Simulation summary

Formula, System, Method, Remark, Result
unsupported 8-cation-layer (011) slab cleaved from ferroelectric o-ZrO2 (Pca21), "polar axis c, with 1 H2O taken up on each face and 1 × (H⁺ taken off on the positive face and H⁺ added on the negative face) per 38 Å² cell", one-shot HSE06 on r2SCAN+rVV10 orbitals and geometries, not checked against measurements; the bare film is only metastable, E_ads(H2O) per cell vs. the bare slab (negative = favourable) -3.868 eV
unsupported 6-cation-layer (001) slab cleaved from ferroelectric o-Hf0.5Zr0.5O2 (Pca21), "polar axis c, Hf and Zr in alternate planes, with 1 HF taken up on each face per 26 Å² cell, faces named by its polarization as cut", r2SCAN on r2SCAN+rVV10 geometries, "not checked against measurements; the film left that phase as it relaxed, and what it became depends on the search; rough, as the bare film leaves this phase", reaction energy per HF taken up by the bare film (negative if exothermic) -2.372 eV
"antipolar o-HfO2 (100) film (Pbca, freestanding, 6 cation layers thick)", "indexed on a 10.0 × 5.2 × 5.0 Å cell, with 2 HCl taken up on each face per 26 Å² cell", PBEsol on r2SCAN+rVV10 geometries, not checked against measurements; the bare film is only metastable, reaction energy per HCl taken up by the bare film (negative if exothermic) -1.782 eV